## WAl4 (P1)
GGA-PBE results
remark: doubtful
mean density of states in a window of roughly ±0.4 eV centred on E_F: 0.288 states/eV per atom

## zinc-blende InAs (F-43m), neutral As vacancy, 32-atom cell
GGA-PBEsol results
calculated width of the largest electronic gap close to E_F: 0.338 eV
calculated energy gap between occupied and unoccupied states: 0.000 eV
experiment: undoped InAs (sphalerite, F-43m): band gap = 0.36 eV (at Γ)

## MgZn3O4 (Pm)
GGA-PBE results
CBM effective mass: 0.22 m_e

## ScBi2AlO6 (R3), Ge substituting for Bi (site 1 of 2), 1 in 6
r2SCAN+rVV10 results
total magnetization of the cell: 1 Bohr magnetons
maximum local spin moment: 0.176 Bohr magnetons